First-principles data

Q: What does HSE06 give for a Si atom (bonded to 3 Si at 2.35 to 2.46 Å; 2.4 Å from the defect's centre; 2.5 Å into the Si from the interface) at a Si vacancy with added 2 H (charge 0; 3.4 Å into the Si from the interface) in a stack of model 3 of the SiO₂/Si(001) interface (remark: one small model of the interface)?
A: The intrinsic-atomic-orbital (IAO) charge of Si (ground state) is -0.08 e.